gaseous HfCl4(AsH3), name: (arsine)tetrachlorohafnium / ωB97M-V without VV10//ωB97X-D3(BJ) (remark: not checked against measurements) / mean static electronic polarizability volume α′ 19.2 Å3
gaseous Mg(iPr-amd), name: (N,N'-diisopropylacetamidinato)magnesium / ωB97M-V without VV10//ωB97X-D3(BJ) (remark: not checked against measurements) / mean static electronic polarizability volume α′ 25.7 Å3
gaseous Te(SH)2, name: bis(sulfanyl)tellurium / ωB97M-V without VV10//ωB97X-D3(BJ) (remark: not checked against measurements) / mean static electronic polarizability volume α′ 12.8 Å3
gaseous AsF3, name: arsenic trifluoride / ωB97M-V without VV10//ωB97X-D3(BJ) (remark: not checked against measurements) / mean static electronic polarizability volume α′ 4.39 Å3
gaseous SiHClI, name: chloroiodosilyl radical / ωB97M-V without VV10//ωB97X-D3(BJ) (remark: not checked against measurements) / mean static electronic polarizability volume α′ 11.8 Å3
gaseous MgCl(NH2), name: amidochloromagnesium / ωB97M-V without VV10//ωB97X-D3(BJ) (remark: not checked against measurements) / mean static electronic polarizability volume α′ 6.97 Å3
gaseous RhO(OH)2, name: dihydroxooxorhodium / ωB97M-V without VV10//ωB97X-D3(BJ) (remark: not checked against measurements) / mean static electronic polarizability volume α′ 7.33 Å3
gaseous GaH2(NMe2), name: (dimethylamido)dihydridogallium / ωB97M-V without VV10//ωB97X-D3(BJ) (remark: not checked against measurements) / mean static electronic polarizability volume α′ 9.99 Å3
gaseous AlH(SMe), name: hydrido(methanethiolato)aluminium / ωB97M-V without VV10//ωB97X-D3(BJ) (remark: not checked against measurements) / mean static electronic polarizability volume α′ 11.2 Å3
gaseous TiH, name: titanium monohydride / ωB97M-V without VV10//ωB97X-D3(BJ) (remark: not checked against measurements) / mean static electronic polarizability volume α′ 15.3 Å3
gaseous BH3(PMe3), name: trihydrido(trimethylphosphine)boron / ωB97M-V without VV10//ωB97X-D3(BJ) (remark: not checked against measurements) / mean static electronic polarizability volume α′ 12.4 Å3
gaseous Ir(chd), name: (1,3-cyclohexadiene)iridium / ωB97M-V without VV10//ωB97X-D3(BJ) (remark: not checked against measurements) / mean static electronic polarizability volume α′ 17.7 Å3
gaseous MnI, name: manganese monoiodide / ωB97M-V without VV10//ωB97X-D3(BJ) (remark: not checked against measurements) / mean static electronic polarizability volume α′ 12.5 Å3
gaseous Mg(vinyl)2, name: divinylmagnesium / ωB97M-V without VV10//ωB97X-D3(BJ) (remark: not checked against measurements) / mean static electronic polarizability volume α′ 11.6 Å3
gaseous InMe(OH2), name: aqua(methyl)indium / ωB97M-V without VV10//ωB97X-D3(BJ) (remark: not checked against measurements) / mean static electronic polarizability volume α′ 11.6 Å3
gaseous AlH3(NH3), name: amminetrihydridoaluminium / ωB97M-V without VV10//ωB97X-D3(BJ) (remark: not checked against measurements) / mean static electronic polarizability volume α′ 6.78 Å3
gaseous SnCl2(NEtMe), name: dichloro(ethylmethylamido)tin / ωB97M-V without VV10//ωB97X-D3(BJ) (remark: not checked against measurements) / mean static electronic polarizability volume α′ 17.8 Å3
gaseous GaMe(SiMe3), name: methyl(trimethylsilyl)gallium / ωB97M-V without VV10//ωB97X-D3(BJ) (remark: not checked against measurements) / mean static electronic polarizability volume α′ 18.4 Å3
gaseous Mo(NtBu), name: (tert-butylimido)molybdenum / ωB97M-V without VV10//ωB97X-D3(BJ) (remark: not checked against measurements; a ground state's spin is unsure) / mean static electronic polarizability volume α′ 24.5 Å3
gaseous InCl(NH2), name: amidochloroindium / ωB97M-V without VV10//ωB97X-D3(BJ) (remark: not checked against measurements) / mean static electronic polarizability volume α′ 10.2 Å3
gaseous AlMe3(SMe2), name: (dimethyl sulfide)trimethylaluminium / ωB97M-V without VV10//ωB97X-D3(BJ) (remark: not checked against measurements) / mean static electronic polarizability volume α′ 17.0 Å3
gaseous SiHMe3, name: trimethylsilane / ωB97M-V without VV10//ωB97X-D3(BJ) (remark: not checked against measurements) / mean static electronic polarizability volume α′ 9.94 Å3
gaseous GaH2(NEtMe), name: (ethylmethylamido)dihydridogallium / ωB97M-V without VV10//ωB97X-D3(BJ) (remark: not checked against measurements) / mean static electronic polarizability volume α′ 11.8 Å3
gaseous InMe2(O2CH), name: (formato)dimethylindium / ωB97M-V without VV10//ωB97X-D3(BJ) (remark: not checked against measurements) / mean static electronic polarizability volume α′ 11.6 Å3
gaseous Ir(NO), name: nitrosyliridium / ωB97M-V without VV10//ωB97X-D3(BJ) (remark: not checked against measurements) / mean static electronic polarizability volume α′ 8.62 Å3
gaseous Al(SiH3)3, name: tris(silyl)aluminium / ωB97M-V without VV10//ωB97X-D3(BJ) (remark: not checked against measurements) / mean static electronic polarizability volume α′ 19.7 Å3
gaseous CuF(OH), name: fluoro(hydroxo)copper / ωB97M-V without VV10//ωB97X-D3(BJ) (remark: not checked against measurements) / mean static electronic polarizability volume α′ 5.18 Å3
gaseous RuH2F, name: fluorodihydridoruthenium / ωB97M-V without VV10//ωB97X-D3(BJ) (remark: not checked against measurements; a species has a lower, rearranged form) / mean static electronic polarizability volume α′ 5.75 Å3
gaseous GeCpMe3, name: (cyclopentadienyl)trimethylgermane / ωB97M-V without VV10//ωB97X-D3(BJ) (remark: not checked against measurements) / mean static electronic polarizability volume α′ 18.5 Å3
gaseous SnMe3(Me-amd), name: (N,N'-dimethylacetamidinato)trimethyltin / ωB97M-V without VV10//ωB97X-D3(BJ) (remark: not checked against measurements) / mean static electronic polarizability volume α′ 21.5 Å3
gaseous TiCl(OEt), name: chloro(ethoxo)titanium / ωB97M-V without VV10//ωB97X-D3(BJ) (remark: not checked against measurements) / mean static electronic polarizability volume α′ 13.0 Å3
gaseous Mo(CO)2(CNMe), name: dicarbonyl(methyl isocyanide)molybdenum / ωB97M-V without VV10//ωB97X-D3(BJ) (remark: not checked against measurements) / mean static electronic polarizability volume α′ 16.7 Å3